## β-silicon nitride, P-for-Si substitution adjacent to a Ti-for-Si substitution, charge 0, spin 1/2, about C1 symmetry, nucleus: Ti with 4 N at 1.91 to 1.98 Å, part of the defect and with the most spin
DD-PBE0 on HSE06 geometries results
remark: transition-metal guests' couplings missed their lab check; much of the isotropic part may be the PAW potential's error; the orbital term is left out, and may be large
isotropic HFCC of titanium-47: 31.1 MHz

## interstitial O at the 104° (2 -3 5)/(-1 0 -1) asymmetric grain boundary in MnP-type NiSi, MLFF-screened site, rank 19 out of 156 counting from the most stable, areal solute concentration 0.79 atoms/nm²
r2SCAN results
remark: not checked against measurements; may depend on the cell's size
ΔE_seg relative to the lowest-energy bulk site in NiSi (negative values favor segregation): -1.20 eV

## a single Mn adatom on Cu(100) under 1.5% of biaxial tension
transition-state theory on PBEsol with r2SCAN+rVV10's prefactor results
remark: not checked against measurements; the prefactor is assumed, and may be tenfold off
adatom-surface atom exchange rate per path at 25 °C: 1.5 s⁻¹
adatom-surface atom exchange rate per path at 100 °C: 450 s⁻¹
adatom-surface atom exchange rate per path at 250 °C: 300000 s⁻¹
adatom-surface atom exchange rate per path at 400 °C: 1.1e+07 s⁻¹

## amorphous In-Ga-Zn oxide (In:Ga:Zn = 1:4:1), Zn atom (bonded to 4 O; 3.46 Å from the defect) at an O vacancy (charge 0; the missing O was bonded to 3 Ga; nearest metals Ga at 1.5 Å, Ga at 1.6 Å, Ga at 2.6 Å, Ga at 3.5 Å and Zn at 3.5 Å)
r2SCAN results
remark: such values missed their lab check; a learned potential made the glass
⁶⁷Zn quadrupole coupling C_Q (eQV_zz/h): 38.0 MHz
asymmetry η_Q of the quadrupole coupling tensor: 0.38

## H-covered Ru(0001) (θ = 1 ML, fcc sites), C atom (in C12H33HfN4, which has no bond to the surface; bonded to 3 H and C; one of 4 alike) of reacted Hf(NEtMe)4 (turned into C12H33HfN4 (with H from the slab, with no bond to the surface)), coverage = 0.63/nm2
r2SCAN+rVV10 results
remark: other products may be lower
r(C-H): 1.09 angstrom
bond distance R(C–C): 1.51 angstrom
vertical offset Δz from the highest non-H atom of the pre-adsorption surface: 3.9 angstrom

## HCOOH* dissociation to HCOO* + H* on CH2CHCHCH2/Mo(110) with 1.8 CH2CHCHCH2 species/nm², cell cross-section 1.12 nm^2
harmonic transition-state theory on optB88-vdW//rev-vdW-DF2 results
remark: the same calculation in rev-vdW-DF2 missed its lab check on clean surfaces' barriers; the layer has a lower arrangement that the search missed
decadic logarithm of the forward rate coefficient in s⁻¹ at 200 °C: 8.4
decadic logarithm of the forward rate coefficient in s⁻¹ at 300 °C: 9.2
decadic logarithm of the forward rate coefficient in s⁻¹ at 400 °C: 9.8
log10 of the reverse reaction rate per site in s⁻¹ at unit coverages and 300 °C: -3.4

## amorphous phase of In-Ga-Zn-O with 3:2:1 cation stoichiometry, O atom (bonded to 3 In and 1 Zn; 3.53 Å from the defect) at an O vacancy holding one H (charge +1; as H on metal; the missing O was bonded to 1 Ga and 3 Zn; nearest metals Ga at 1.8 Å, Zn at 2.1 Å, Zn at 2.4 Å, Zn at 2.5 Å and In at 3.2 Å)
HSE06 on r2SCAN geometries results
remark: such values missed their lab check; a learned potential made the glass
¹⁷O quadrupole coupling constant (C_Q): 2.14 MHz

## (43-74) twin grain boundary in WC-structured TaN
LDA + Landauer transport results
remark: the same calculation in r2SCAN missed its lab check on pure metals' clean boundaries; a lower structure may exist; sensitive to the cell, as the crystal has few channels; its magnetic state is unsure
resistance-area product: 23.3 fΩ m²
mean electron reflectance: 50.7 %
area-normalized Landauer conductance: 0.02171 ×10¹⁵ S/m²

## a 2-atom Al cluster on α-cristobalite SiO2(101) with 2.4 OSiMe3 and 2.4 OH per nm², unreacted with the surface
PBEsol results
remark: the same calculation in r2SCAN+rVV10 missed its lab check; may include a change of the surface itself; an atom lies within the surface; the flat form isn't level
E(heaped or upright) − E(flat-lying): -0.20 eV

## an extra Hf atom in amorphous Ir45Ta55, relaxed from the largest voids, mean over sites
RPBE on r2SCAN geometries results
remark: the same calculation in r2SCAN missed its lab check; a learned potential made the glass; single hops understate the barrier to diffusion
smallest single-jump activation barrier: 1.39 eV

## gaseous WCp, name: (cyclopentadienyl)tungsten
B2GP-PLYP-D3(BJ)//ωB97X-D3(BJ) results
remark: not checked against measurements; a ground state's spin is unsure; a structure keeps a stray imaginary mode; this method's vertical and adiabatic electronic energies are in an impossible order, so at least one is poor
VEA: 0.79 eV

## scission of surface-bound CF3C(O)2CC(CF3)O into surface-bound CC(CF3)O and CF3C(O)O on Rh(100)
harmonic transition-state theory on optB88-vdW//rev-vdW-DF2 results
remark: the same calculation in rev-vdW-DF2 missed its lab check on barriers
decadic logarithm of the forward rate coefficient in s⁻¹ at 200 °C: 6.9
decadic logarithm of the forward rate coefficient in s⁻¹ at 300 °C: 8.1
decadic logarithm of the forward rate coefficient in s⁻¹ at 400 °C: 8.9
log10 of the reverse reaction rate per site in s⁻¹ at unit coverages and 300 °C: 0.2